formula  case  theory  computed band-gap energy [eV]
ReVSi4  (100) slab, about 8 Å thick ({001} on the underlying tetragonal axes), with Ga for the outermost Si  DFT (PBE)  0.00